Calculated properties

Calculations on an isolated pair of neutral Si and Ar atoms (lowest electronic state found) with scalar-relativistic r2SCAN yield an E_HOMO at R = 0.45 Å of -6.42 eV, an E_HOMO at R = 0.5 Å of -6.23 eV, an E_HOMO at R = 0.6 Å of -5.12 eV, an E_HOMO at R = 0.7 Å of -3.41 eV, an E_HOMO at R = 0.8 Å of -2.22 eV and an E_HOMO at R = 0.9 Å of -3.14 eV.

With PBEsol, we obtain for samarium-doped ZrO₂ in the polar Pca2_1 phase, Sm on 6.25% of cation sites with compensating V_O on 1.56% of O sites (stress-free, one quasi-random Zr30Sm2O63 cell, single domain, axis 1 the long one and 3 along the polarization as counted from fluorite) (remark: not checked against measurements) an e33 of -1.55 C m⁻², an e31 of -1.28 C m⁻², an e32 of -1.74 C m⁻², an e15 of -0.21 C m⁻² and an e24 of 0.75 C m⁻².

With r²SCAN, we obtain for a Zn atom (bonded to 3 O and 1 H; to 4 O without the defect; 1.75 Å from the defect) at an O vacancy holding one H (charge +1; as H on metal; the missing O was bonded to 4 Zn; nearest metals Zn at 1.7 Å, Zn at 2.0 Å, Zn at 2.4 Å, Zn at 2.6 Å and Zn at 3.4 Å) in amorphous indium-zinc oxide (1:3 In:Zn) (remark: such values missed their lab check; a learned potential made the glass; includes a lasting rearrangement of the glass; the sign means little, as η is near 1) a C_Q (e²qQ/h) of ⁶⁷Zn of 13.3 MHz and an EFG asymmetry parameter η of 0.99.

With rev-vdW-DF2, we obtain for SiSiSi adsorbed on Ir(211) (remark: this method missed its lab check; an adsorbate's atoms are at most weakly bonded to each other) a formation energy (reference species: SiH₄(g), H₂(g)) of -6.51 eV.